Compound, Space group, System, Functional, Remark, E_surf [J/m^2]
InSnBi, "I4mm, No. 107", "(100)-oriented surface, 7.2 Å slab", r²SCAN, -, 0.21
Ba5Zn4Ga, "P4/mmm, No. 123", "(110)-oriented surface, 8.5 Å slab", HSE12s, doubtful: it includes the strain energy of another functional's geometry, 0.45
WAs2, C2/m, "(010) surface, 9.9 Å film", PBEsol, -, 1.56
ZrCr6Ge6, P6/mmm, "(10-11) surface, 3.8 Å film", r²SCAN, -, 1.54
V3Au2, "I4/mmm, No. 139", "(110)-oriented surface, 6.5 Å slab", PET-MAD-S 1.6 (machine-learned potential), -, 1.78
ZrTiAs, "I4/mmm, No. 139", "(100)-oriented surface, 7.5 Å slab", MACE-MPA-0 (machine-learned potential), -, 1.68
IrCo2Ga, "F-43m, No. 216", "(110)-oriented surface, 4.1 Å slab", HSE12s, doubtful: it includes the strain energy of another functional's geometry, 1.49
Rh3Ni2CuAl6, C2/m, "(001) surface, 6.2 Å film", PBEsol, -, 1.78
PbBiO2Cl, "Cmcm, No. 63", "(110)-oriented surface, 10.2 Å slab", OFR2, doubtful: it includes the strain energy of another functional's geometry, 0.44
MnPt2Ni9, "P-3m1, No. 164", "(0001)-oriented surface, 12.4 Å slab", MACE-MPA-0 (machine-learned potential), -, 1.82
TlCuHfS3, Cmcm, "(110) surface, 10.6 Å film", HSE06, -, 0.47
GaGe2Bi, "I-42d, No. 122", "(110)-oriented surface, 6.4 Å slab", r²SCAN, -, 0.63
YRu2, P63/mmc, "(10-10) surface, 4.5 Å film", r²SCAN, -, 1.95
ZrIrP, "P-62m, No. 189", "(10-10)-oriented surface, 11.0 Å slab", PET-MAD-S 1.6 (machine-learned potential), -, 2.30
Pd2NiTe2, "Ibam, No. 72", "(010)-oriented surface, 22.5 Å slab", PBEsol, -, 0.29
CoCu3Al4, "P4/mmm, No. 123", "(110)-oriented surface, 4.1 Å slab", PBEsol, -, 1.50
Fe3Co2, P4/mmm, "(110) surface, 4.0 Å film", MACE-MPA-0 (machine-learned potential), -, 2.27
Mn2Pt6Ni, "Fmmm, No. 69", "(010)-oriented surface, 11.3 Å slab", PET-OMat-S (machine-learned potential), not the ground state, 1.62
Ag2Cu3In, "Cm, No. 8", "(010)-oriented surface, 4.6 Å slab", r²SCAN, -, 1.16
TaNbCrRu, "P4mm, No. 99", "(110)-oriented surface, 4.4 Å slab", MS-PBEl, doubtful: it includes the strain energy of another functional's geometry, 2.73
Sc2FeSi2, C2/m, "(010) surface, 7.9 Å film", PBEsol, -, 2.26
Ag2BiSbSe4, "Imma, No. 74", "(110)-oriented surface, 5.7 Å slab", SG4, doubtful: it includes the strain energy of another functional's geometry, 0.21
HfTi2Zn3, P4/mmm, "(101) surface, 12.0 Å film", MS-B86bl, doubtful: it includes the strain energy of another functional's geometry, 2.04
cesium hexachloroplumbate(IV) (Cs2PbCl6), "P-3m1, No. 164", "(10-10)-oriented surface, 18.9 Å slab", r2SCAN+D3(BJ), doubtful: it includes the strain energy of another functional's geometry, 0.18